the N jump along Si(+1)-Si(+1)-O in Si(111)/SiO2 interface model B (entry 25: 2.36 Å Si-Si bond, 134° Si-O-Si angle) was studied in r2SCAN (VASP, relaxed, force limit: 0.02), where its migration barrier equals 5.51 eV.

interfacial As migration in Si(111)/SiO2 (model A, path O-Si⁴⁺-O, site 14, Si-O-Si angles 139°, 118°) was studied in HSE06, where its formation energy relative to the atom in crystalline Si equals 6.05 eV.

Within r2SCAN, the O-doped Rh Σ27(115) grain boundary (interstitial site 1) is found to have a segregation energy per defect of -1.69 eV, a boundary energy of -0.0300 J/m² and an excess volume of 0.554 Å.

Within CCSD(T) (PySCF, basis: cc-pV(T+d)Z), the insertion of GaCl into H3Si-OH is found to have a binding energy of the complex of 29.67 kJ/mol.

Within CCSD(T) at the basis limit, the reaction in which BF inserts into the bond between H3Ge and GeH3 is found to have an insertion barrier of 131.89 kJ/mol and a reaction energy of -131.66 kJ/mol.

a Σ = 5 (310) boundary in cobalt containing phosphorus in interstitial void 1 was studied in r2SCAN (our DFT code, mesh ang: 32, transmission mesh ang: 130), where its specific resistance equals 1.011 fΩ m².

Within HSE06, Ge hopping along CH2(for O)-Si⁴⁺-O at a Si(001)/SiO2 interface, model A (around 7: Si-O-Si 131° and 134°) is found to have a migration barrier of 0.65 eV.

As for Si in plane 1 (site 3, with 6 Ti and 2 Si as neighbours) at a contact of amorphous Ti0.50Si0.50 on Si, sample 11 was studied in HSE06+SOC, where its segregation energy from the bulk equals -0.99 eV and its shift of the electron barrier equals -0.016 eV.

oxygen on a monolayer of Zn on Os on Re(0001) at +3% strain was studied in BEEF-vdW (VASP, free layers: 2, layers: 4, spin orbit: False), where its O adsorption energy at 1/4 ML equals -2.14 eV and its upright O vibration at 1/4 ML equals 348 cm⁻¹.

Within kinetic Monte Carlo on BEEF-vdW (VASP), O adsorbed on monolayer Rh on Ir(111) after exposure to 100 L of O2 at 300 K is found to have an oxygen coverage of 0.50 ML.

Within r2SCAN (VASP), oxygen on W(110), after 16.9 L of O2 at 300 K is found to have an adsorption energy of the last O atoms of -4.25 eV and a mean O adsorption energy of -4.24 eV.

Within r2SCAN (VASP, relaxed, force limit: 0.01, k points: 4, spin orbit: False), Sb replacing Ge in layer 3 at an amorphous Ti0.33(Si,Ge)0.67 contact to Si0.5Ge0.5 (sample 4, site 4, nearest neighbours: 1 Ti, 1 Ge, 3 Si) is found to have a segregation energy from the bulk of -0.33 eV, a shift of the electron barrier of -0.349 eV and a volume added by the dopant of 6.09 Å³.